Simulation summary

compound & symmetry & case & theory & remark & WF [eV] \\
\hline
Ta$_{2}$CSeTe & P3m1, #156 & 2D slab, 1L & r²SCAN & doubtful & 5.08 \\
IrNiO4 & - & (010) film, about 12 Å thick ({110} on the underlying tetragonal axes), with N for the outermost O & HSE & doubtful & 5.97 \\
RuNi2Cu & R3m & (11-20) surface, 7.7 Å film & GGA-PBEsol & - & 4.59 \\
In$_{2}$Sn$_{5}$(1 0 0) slab & Immm, #71 & 5.0 Å slab & HSEsol & - & 4.13 \\
Sc2Pt4AlGe & Amm2 & (010) surface, 8.8 Å film & HSE & - & 4.05 \\
Ta$_{5}$Nb$_{2}$Ni$_{6}$(10-11) slab & R-3m, #166 & 8.3 Å slab & HSE & - & 4.28 \\
Mg$_{2}$PtSn(1 1 0) slab & P4/mmm, #123 & 8.9 Å slab & GGA-PBEsol & - & 4.05 \\
ZrIr$_{2}$Si(0 0 1) slab & Cmcm, #63 & 10.3 Å slab & vdW-DF & - & 3.62 \\
Ta$_{2}$MoGe$_{2}$Si$_{4}$(0 0 1) slab & C2, #5 & 19.8 Å slab & HISS+SOC & - & 4.29 \\
RuRh$_{5}$Al$_{6}$(0 0 1) slab & Immm, #71 & 6.3 Å slab & HSE & doubtful & 4.66 \\
Y$_{3}$Ir$_{2}$NiAl$_{3}$(10-10) slab & P-62m, #189 & 17.9 Å slab & HSEsol & - & 3.10 \\
Zr$_{3}$VIn$_{2}$C$_{2}$(11-20) slab & P3m1, #156 & 6.5 Å slab & r²SCAN & - & 3.29 \\